RbGaAs in C2/m
functional: r²SCAN+rVV10
rubidium 4p occupation number per atom: 6.0
centroid of the occupied Rb 4p PDOS (E$_{VBM}$ = 0): -12.45 eV
gallium 4s occupation number per atom: 1.1
centroid of the occupied Ga 4s PDOS (E$_{VBM}$ = 0): -6.45 eV
gallium 4p occupation number per atom: 2.0
arsenic 4s occupation number per atom: 1.6

Tl$_{2}$CuRhBr$_{6}$ in No. 225
functional: r²SCAN+rVV10
thallium 6s occupation number per atom: 2.0
centroid of the occupied Tl 6s PDOS (E$_{VBM}$ = 0): -3.77 eV
thallium 6p occupation number per atom: 0.8
copper 3d occupation number per atom: 9.7
centroid of the occupied Cu 3d PDOS (E$_{VBM}$ = 0): -1.30 eV
rhodium 4d occupation number per atom: 7.9

C12H22BN in P21
functional: r²SCAN+rVV10
nitrogen 2p occupation number per atom: 3.4
centroid of the occupied N 2p PDOS (E$_{VBM}$ = 0): -4.73 eV

CaZr$_{2}$TeO$_{8}$ in No. 65
functional: r2SCAN
oxygen 2p occupation number per atom: 5.0
centroid of the occupied O 2p PDOS (E$_{VBM}$ = 0): -2.32 eV

ordered Hf$_{0.5}$Zr$_{0.125}$Ti$_{0.375}$ in No. 25
functional: r2SCAN
hafnium 5d occupation number per atom: 3.0
centre of gravity of the occupied Hf 5d states with respect to the Fermi energy: -1.65 eV
zirconium 4d occupation number per atom: 3.3
centre of gravity of the occupied Zr 4d states with respect to the Fermi energy: -1.57 eV
titanium 3d occupation number per atom: 2.9
centre of gravity of the occupied Ti 3d states with respect to the Fermi energy: -1.27 eV

Pt$_{3}$In$_{2}$Ga$_{2}$ in No. 12
functional: r2SCAN
gallium 4s occupation number per atom: 1.1
centre of gravity of the occupied Ga 4s states with respect to the Fermi energy: -6.97 eV
gallium 4p occupation number per atom: 2.0
centre of gravity of the occupied Ga 4p states with respect to the Fermi energy: -4.49 eV

SrCa$_{5}$Po$_{6}$ in No. 12
functional: r²SCAN+rVV10
polonium 6p occupation number per atom: 5.4
centroid of the occupied Po 6p PDOS (E$_{VBM}$ = 0): -1.68 eV

SmRuAsO in P4/nmm
functional: r2SCAN
arsenic 4p occupation number per atom: 3.5
centre of gravity of the occupied As 4p states with respect to the Fermi energy: -3.97 eV
oxygen 2p occupation number per atom: 4.8
centre of gravity of the occupied O 2p states with respect to the Fermi energy: -4.23 eV

MnFeIr6 in P4/mmm
functional: r2SCAN
manganese 3d occupation number per atom: 5.6
centre of gravity of the occupied Mn 3d states with respect to the Fermi energy: -2.99 eV
iron 3d occupation number per atom: 6.5
centre of gravity of the occupied Fe 3d states with respect to the Fermi energy: -3.53 eV
iridium 5d occupation number per atom: 7.9
centre of gravity of the occupied Ir 5d states with respect to the Fermi energy: -3.53 eV

La2CoAl4Ge2 in I4/mmm
functional: r2SCAN
lanthanum 5d occupation number per atom: 2.3
centre of gravity of the occupied La 5d states with respect to the Fermi energy: -2.53 eV
lanthanum 4f occupation number per atom: 0.2
centre of gravity of the occupied La 4f states with respect to the Fermi energy: -1.81 eV
cobalt 3d occupation number per atom: 8.1
centre of gravity of the occupied Co 3d states with respect to the Fermi energy: -1.84 eV

ScMnRu in No. 74
functional: r2SCAN
scandium 3d occupation number per atom: 1.8
centre of gravity of the occupied Sc 3d states with respect to the Fermi energy: -1.77 eV
manganese 3d occupation number per atom: 5.6
centre of gravity of the occupied Mn 3d states with respect to the Fermi energy: -2.88 eV
ruthenium 4d occupation number per atom: 7.5
centre of gravity of the occupied Ru 4d states with respect to the Fermi energy: -2.41 eV

WMoRh in No. 107
functional: r2SCAN
tungsten 5d occupation number per atom: 4.9
centre of gravity of the occupied W 5d states with respect to the Fermi energy: -2.96 eV
molybdenum 4d occupation number per atom: 5.2
centre of gravity of the occupied Mo 4d states with respect to the Fermi energy: -2.75 eV
rhodium 4d occupation number per atom: 8.2
centre of gravity of the occupied Rh 4d states with respect to the Fermi energy: -3.26 eV

TiO(SeO$_{4}$) in No. 15
functional: r2SCAN
titanium 3d occupation number per atom: 1.9
centroid of the occupied Ti 3d PDOS (E$_{VBM}$ = 0): -2.90 eV
selenium 4p occupation number per atom: 1.4
centroid of the occupied Se 4p PDOS (E$_{VBM}$ = 0): -5.91 eV
oxygen 2p occupation number per atom: 4.8
centroid of the occupied O 2p PDOS (E$_{VBM}$ = 0): -2.44 eV

ordered La$_{2}$AsSe$_{0.75}$S$_{0.25}$ in No. 166
functional: r²SCAN+rVV10
lanthanum 5d occupation number per atom: 2.0
lanthanum 4f occupation number per atom: 0.2
centre of gravity of the occupied La 4f states with respect to the Fermi energy: -2.35 eV
arsenic 4s occupation number per atom: 1.5
centre of gravity of the occupied As 4s states with respect to the Fermi energy: -10.55 eV
arsenic 4p occupation number per atom: 3.7

Mg4NiZn in I4/mcm
functional: r2SCAN
nickel 3d occupation number per atom: 9.2
centre of gravity of the occupied Ni 3d states with respect to the Fermi energy: -1.71 eV
zinc 3d occupation number per atom: 10
centre of gravity of the occupied Zn 3d states with respect to the Fermi energy: -7.54 eV

C$_{14}$H$_{12}$N$_{4}$O$_{4}$ in No. 7
functional: r²SCAN+rVV10
nitrogen 2p occupation number per atom: 3.2
centroid of the occupied N 2p PDOS (E$_{VBM}$ = 0): -6.02 eV

KMn(SO$_{4}$)$_{2}$ in No. 12
functional: r²SCAN+U
oxygen 2p occupation number per atom: 4.9
centroid of the occupied O 2p PDOS (E$_{VBM}$ = 0): -3.33 eV

Ca$_{2}$LaInN in No. 123
functional: r²SCAN+rVV10
lanthanum 5d occupation number per atom: 2.0
centre of gravity of the occupied La 5d states with respect to the Fermi energy: -1.58 eV
lanthanum 4f occupation number per atom: 0.2
centre of gravity of the occupied La 4f states with respect to the Fermi energy: -1.30 eV
indium 5s occupation number per atom: 1.4
centre of gravity of the occupied In 5s states with respect to the Fermi energy: -4.96 eV

TlP5 in Pmc21
functional: r2SCAN
thallium 6s occupation number per atom: 1.9
centroid of the occupied Tl 6s PDOS (E$_{VBM}$ = 0): -4.38 eV
thallium 6p occupation number per atom: 1.1
centroid of the occupied Tl 6p PDOS (E$_{VBM}$ = 0): -3.11 eV
phosphorus 3p occupation number per atom: 3.3
centroid of the occupied P 3p PDOS (E$_{VBM}$ = 0): -3.72 eV

Mg$_{2}$Pd$_{4}$Sn$_{3}$ in No. 12
functional: r2SCAN
palladium 4d occupation number per atom: 9.5
centre of gravity of the occupied Pd 4d states with respect to the Fermi energy: -3.55 eV
tin 5s occupation number per atom: 1.4
centre of gravity of the occupied Sn 5s states with respect to the Fermi energy: -8.01 eV
tin 5p occupation number per atom: 3.0
centre of gravity of the occupied Sn 5p states with respect to the Fermi energy: -3.58 eV

Ba$_{2}$PdZn$_{4}$Si$_{3}$ in No. 115
functional: r2SCAN
silicon 3p occupation number per atom: 4.0
centre of gravity of the occupied Si 3p states with respect to the Fermi energy: -2.45 eV

Dy$_{4}$FeGa$_{12}$ in No. 229
functional: r2SCAN
gallium 4p occupation number per atom: 2.0
centre of gravity of the occupied Ga 4p states with respect to the Fermi energy: -3.42 eV

Ca$_{2}$Pd$_{4}$Ga$_{3}$Sn in No. 115
functional: r2SCAN
palladium 4d occupation number per atom: 9.4
centre of gravity of the occupied Pd 4d states with respect to the Fermi energy: -3.48 eV
gallium 4s occupation number per atom: 1.3
centre of gravity of the occupied Ga 4s states with respect to the Fermi energy: -6.53 eV
gallium 4p occupation number per atom: 2.3
centre of gravity of the occupied Ga 4p states with respect to the Fermi energy: -2.89 eV

Fe$_{6}$Ni$_{5}$Zn in No. 65
functional: r2SCAN
iron 3d occupation number per atom: 6.7
centre of gravity of the occupied Fe 3d states with respect to the Fermi energy: -2.97 eV
nickel 3d occupation number per atom: 8.8
centre of gravity of the occupied Ni 3d states with respect to the Fermi energy: -2.40 eV
zinc 3d occupation number per atom: 9.9
centre of gravity of the occupied Zn 3d states with respect to the Fermi energy: -7.68 eV

Ta2Cu3Ge in P63/mmc
functional: r2SCAN
germanium 4p occupation number per atom: 3.3
centre of gravity of the occupied Ge 4p states with respect to the Fermi energy: -4.22 eV

MgMo$_{2}$O$_{2}$(PO$_{4}$)$_{2}$ in No. 1
functional: r²SCAN+U
molybdenum 4d occupation number per atom: 3.8
centroid of the occupied Mo 4d PDOS (E$_{VBM}$ = 0): -3.61 eV
phosphorus 3p occupation number per atom: 1.0
centroid of the occupied P 3p PDOS (E$_{VBM}$ = 0): -6.58 eV
oxygen 2p occupation number per atom: 5.0
centroid of the occupied O 2p PDOS (E$_{VBM}$ = 0): -4.17 eV

ScPtCu in No. 63
functional: r2SCAN
scandium 3d occupation number per atom: 1.9
centre of gravity of the occupied Sc 3d states with respect to the Fermi energy: -2.95 eV
platinum 5d occupation number per atom: 9.0
centre of gravity of the occupied Pt 5d states with respect to the Fermi energy: -3.77 eV
copper 3d occupation number per atom: 9.7
centre of gravity of the occupied Cu 3d states with respect to the Fermi energy: -3.05 eV

E-phase TiNiSi
functional: r2SCAN
titanium 3d occupation number per atom: 3.0
centre of gravity of the occupied Ti 3d states with respect to the Fermi energy: -2.03 eV
nickel 3d occupation number per atom: 8.8
centre of gravity of the occupied Ni 3d states with respect to the Fermi energy: -2.63 eV
silicon 3p occupation number per atom: 3.3
centre of gravity of the occupied Si 3p states with respect to the Fermi energy: -3.70 eV

Mn$_{2}$Pd$_{3}$Pt$_{3}$ in No. 47
functional: r2SCAN
manganese 3d occupation number per atom: 5.4
centre of gravity of the occupied Mn 3d states with respect to the Fermi energy: -2.96 eV
palladium 4d occupation number per atom: 9.3
centre of gravity of the occupied Pd 4d states with respect to the Fermi energy: -2.96 eV
platinum 5d occupation number per atom: 9.1
centre of gravity of the occupied Pt 5d states with respect to the Fermi energy: -3.19 eV

C20H28Na2O26Zn in C2/m
functional: r²SCAN+rVV10
zinc 3d occupation number per atom: 10
centroid of the occupied Zn 3d PDOS (E$_{VBM}$ = 0): -3.18 eV
hydrogen 1s occupation number per atom: 0.4
centroid of the occupied H 1s PDOS (E$_{VBM}$ = 0): -6.52 eV
carbon 2p occupation number per atom: 2.4
centroid of the occupied C 2p PDOS (E$_{VBM}$ = 0): -4.94 eV

Yb3O4Br in Cmcm
functional: r2SCAN
ytterbium 5d occupation number per atom: 1.2
centroid of the occupied Yb 5d PDOS (E$_{VBM}$ = 0): -2.93 eV
ytterbium 4f occupation number per atom: 13
centroid of the occupied Yb 4f PDOS (E$_{VBM}$ = 0): -1.56 eV
oxygen 2p occupation number per atom: 4.9
centroid of the occupied O 2p PDOS (E$_{VBM}$ = 0): -2.34 eV

Ti$_{3}$Ta$_{2}$Nb$_{7}$ in No. 71
functional: r2SCAN
titanium 3d occupation number per atom: 2.8
centre of gravity of the occupied Ti 3d states with respect to the Fermi energy: -1.22 eV
tantalum 5d occupation number per atom: 4.0
centre of gravity of the occupied Ta 5d states with respect to the Fermi energy: -1.59 eV
niobium 4d occupation number per atom: 4.4
centre of gravity of the occupied Nb 4d states with respect to the Fermi energy: -1.61 eV